Formula; Space group; Case; Functional; Result
MnSe₂O₅(001) surface; C2/c, #15; 12.7 Å thick film; LDA; largest atomic spin magnetic moment 4.781 μB
Mg-Pd-Au-Zn compound Mg₃Pd₅AuZn₃; Imm2, #44; -; GGA-PBEsol; avg. distance from Au to its 12 NNs 2.785 angstrom